Q: What does ωB97X-D3(BJ) give for gaseous GaCl2(NH3)⁻ (singlet, in loosely held pieces, anion of: amminedichlorogallium)?
A: The zero-point energy is 1.028 eV, the lowest vibrational frequency in the harmonic approximation is 13 cm^-1 and the ω_max (harmonic) is 3593 cm^-1.